Calculations on CrVO4-type titanium(III) orthophosphate with r2SCAN+rVV10 yield a formation energy of -2.83 eV/atom.